Calculations on a surface Ir atom (bonded to H and 9 Ir; level with the adsorbate-free surface's top heavy atom; one of 4 alike) beside the adsorbed product of the step SiH3* → SiH2* + H* (earlier: SiH4 dissociates at its bond to H) on uncovered (111) face of iridium (coverage 0.98 per nm²) with r2SCAN+rVV10 (remark: one H had left the Si atom beforehand, which the equation doesn't show; the product may have lower forms) yield a bond distance R(Ir–H) of 1.95 Å, a minimum Ir–Ir bond length of 2.63 Å and an upper end of the Ir–Ir bond-length range of 2.77 Å.